Calculated properties

Formula	Space group	Case	lab value	Functional	Remark	Result
Mg-Au-Ga compound Mg₄Au₃Ga	P4/mmm	-	-	HSE06	-	density of states within about 0.2 eV of the Fermi level 0.265 states/eV per atom
Rb2PdCl3I	Amm2	-	-	r2SCAN+rVV10	-	mean electron mass 0.79 electron masses
Ag₂BiLiRb₃Sb	Pm	-	-	r²SCAN	-	energy of mixing from Rb3LiAg2Bi2 and Rb3LiAg2Sb2 in the Pm structure -0.738 meV/atom
AsBaF(1 0 0)	Cmcm	8.9 Å film	-	MS-PBEl	doubtful: it includes the strain energy of another functional's geometry	surface energy 0.60 J/m²
KTaN₂ (potassium tantalum nitride)	I4̄2d	-	-	r²SCAN	-	energy of formation -1.11 eV per atom
ZrFe4Si2	P42/mnm	(100) surface, 10.3 Å film	-	r²SCAN	-	net moment 1.50 μB per atom
Ca2RhF8	C2/m	(001) surface, 12.7 Å film	-	HSE06	-	calculated band gap 1.92 eV
Zn17BS18	R3m	-	-	LDA	doubtful	largest spin moment on one atom 0.001 μB
YPdGa	Pnma	(001) surface, 11.3 Å film	-	HSE06	-	work function 3.12 eV
LiTl₂FeF₆ (lithium thallium iron fluoride)	Fm3̄m	Fᵢ⁰, 30-atom cell	-	r²SCAN	doubtful: the cell isn't fully relaxed	net spin moment of the cell 16 μB; largest spin moment on one atom 4.150 μB
HfTa₂Se₆ (hafnium tantalum selenide)	C2/m	2D sheet, 2 layers	-	rVV10	-	work function 5.04 eV
GeNiPdSi(1 0 0)	Pmn2₁	8.3 Å film	-	GGA-PBEsol	-	work function 4.67 eV
Cs3Cd3SCl5Br3	Cm	middle pair	-	r2SCAN-L	-	net spin moment of the cell 2 μB; largest spin moment on one atom 0.560 μB
Pt₄GaSi (platinum gallium silicide)	P4/mmm	Ge_Ga, 1 in 4	-	HISS	doubtful	density of states within about 0.4 eV of the Fermi level 0.137 states/eV per atom
La2GaAl7	P-4m2	neutral Al vacancy (site 2 of 5), 30-atom cell, from the pure elements	-	GGA-PBEsol	-	defect formation energy 0.57 eV
Hf4SSe6Te	P3m1	As substituting for Se (site 6 of 6), 1 in 24	-	HSE03	-	density of states within about 0.4 eV of the Fermi level 0.106 states/eV per atom
Ti-Ni-Al compound TiNiAl₅	Cm	-	-	r²SCAN	-	density of states within about 0.4 eV of the Fermi level 0.484 states/eV per atom
pyrochlore indium germanate	-	P_Ge, 1 in 8	undoped In2Ge2O7 (C2/m): band gap 4.43 eV	r2SCAN+D3(BJ)-ATM	-	calculated widest gap near the Fermi level 1.918 eV; calculated gap between filled and empty levels 0.000 eV
IrPd₂Te₆ (iridium palladium telluride)	P3̄1m	(101̄0) surface plane, 6.2 Å film	-	GGA-PBEsol	-	work function 4.91 eV
YSc₄InN₆ (yttrium scandium indium nitride)	P3m1	-	-	HSE06	-	calculated widest gap near the Fermi level 1.394 eV; calculated gap between filled and empty levels 1.394 eV
Hf5AlSn2	C2/c	Sc substituting for Hf (15-fold site), 1 in 20	-	HSE06	-	density of states within about 0.4 eV of the Fermi level 0.619 states/eV per atom
Sc₆TaO₁₂ (scandium tantalum oxide)	R3̄	(101̄1) surface plane, 11.8 Å film	-	HSE06	doubtful: it includes the strain energy of another functional's geometry	surface energy 1.16 J/m²
Mg-Nb-Pd compound Mg₂NbPd₃	P4/mmm	(1 0 1) surface plane, 8.5 Å film	-	HSE06	-	work function 3.79 eV
BaCuFSe	P4/nmm	-	-	GGA-PBEsol	-	energy of formation -2.05 eV per atom